DD-RSH-CAM predicts that a Ba dopant on a Ca site in cubic CaF<sub>2</sub> (remark: this charge state isn't settled) has a nearest-neighbour Ba–F distance, charge state -3 of 2.61 Å and a barium displacement from the lattice site in the -3 charge state of 0.11 Å.